{"formula": "orthorhombic TaRhPt", "sg": "Imm2, orthorhombic", "xc": "MS-PBEl", "mean density of states in a window of roughly ±0.2 eV centred on E_F [states/eV per atom]": 0.663, "Fermi-surface average of v_F [10⁵ m/s]": 4.706}
{"formula": "tetragonal TaTiPd2Cu2Al2", "sg": "P-4m2, tetragonal", "xc": "vdW-DF-C09", "mean density of states in a window of roughly ±0.2 eV centred on E_F [states/eV per atom]": 0.289}
{"formula": "tetragonal BaSr2InO", "sg": "P4/mmm, tetragonal", "xc": "revTPSS", "mean density of states in a window of roughly ±0.2 eV centred on E_F [states/eV per atom]": 0.818}
{"formula": "tetragonal TlP (thallium phosphide)", "sg": "I4/m, tetragonal", "case": "1 GPa", "xc": "SOGGA", "mean density of states in a window of roughly ±0.2 eV centred on E_F [states/eV per atom]": 0.310}
{"formula": "orthorhombic TaCo3", "sg": "Pmmn, orthorhombic", "xc": "DFT-PBEsol", "mean density of states in a window of roughly ±0.2 eV centred on E_F [states/eV per atom]": 1.251, "spin polarization near E_F [%]": -21.23, "largest atomic spin magnetic moment [μB]": 0.608}
{"formula": "Pt5IrSi3", "sg": "Amm2", "xc": "hybrid DFT (HSE06)", "mean density of states in a window of roughly ±0.2 eV centred on E_F [states/eV per atom]": 0.321}
{"formula": "L12 Ni3In", "case": "-1% [110] uniaxial strain", "xc": "r²SCAN+rVV10", "mean density of states in a window of roughly ±0.2 eV centred on E_F [states/eV per atom]": 0.684, "Fermi-surface average of v_F [10⁵ m/s]": 2.986, "spin polarization near E_F [%]": -64.17, "largest atomic spin magnetic moment [μB]": 0.355, "strain energy per atom [meV per atom]": 0.853, "stress along the uniaxial loading direction (positive for tension) [GPa]": -2.257}
{"formula": "orthorhombic MoGeSi", "sg": "Imm2, orthorhombic", "case": "using the TiGeSi cell parameters", "xc": "DFT (LDA)", "mean density of states in a window of roughly ±0.2 eV centred on E_F [states/eV per atom]": 0.354, "Fermi-surface average of v_F [10⁵ m/s]": 4.804}
{"formula": "kotulskite (palladium monotelluride)", "case": "(10-10) biaxial strain, ε_∥ = +2.4%, ε_⊥ = 0", "xc": "hybrid DFT (HSE06)", "mean density of states in a window of roughly ±0.2 eV centred on E_F [states/eV per atom]": 0.403, "Fermi-surface average of v_F [10⁵ m/s]": 6.634, "strain energy per atom [meV per atom]": 15.73, "mean biaxial stress (tension positive) [GPa]": 4.602}
{"formula": "CaZn2In", "sg": "Fm-3m", "xc": "optB88-vdW", "mean density of states in a window of roughly ±0.2 eV centred on E_F [states/eV per atom]": 0.329}
{"formula": "trigonal ordered GaSb0.75As0.25", "sg": "P3m1, trigonal", "xc": "DFT (r2SCAN)", "mean density of states in a window of roughly ±0.2 eV centred on E_F [states/eV per atom]": 0.026}
{"formula": "W2MnCr3", "sg": "Amm2", "xc": "HSEsol", "mean density of states in a window of roughly ±0.2 eV centred on E_F [states/eV per atom]": 0.544}
{"formula": "YPt2Ga3", "sg": "P6/mmm", "xc": "DFT (r2SCAN)", "mean density of states in a window of roughly ±0.2 eV centred on E_F [states/eV per atom]": 0.334, "Drude ħω_p (rms average over x, y and z) [eV]": 5.615, "basal-plane Drude plasma energy ħω_p [eV]": 5.450, "free-carrier plasma energy in the c direction [eV]": 5.932, "direction-averaged ρλ [10⁻¹⁶ Ω m²]": 13.57, "product of resistivity and electron mean free path in the ab plane [10⁻¹⁶ Ω m²]": 13.43}
{"formula": "Ta3NbMo2", "sg": "P4/mmm", "xc": "HISS", "mean density of states in a window of roughly ±0.2 eV centred on E_F [states/eV per atom]": 0.761}
{"formula": "tetragonal HfCu5Al4", "sg": "P4/mmm, tetragonal", "xc": "DFT (r2SCAN)", "mean density of states in a window of roughly ±0.2 eV centred on E_F [states/eV per atom]": 0.354}
{"formula": "hafnium indium carbide MAX phase", "case": "12 GPa", "xc": "MS0", "mean density of states in a window of roughly ±0.2 eV centred on E_F [states/eV per atom]": 0.228}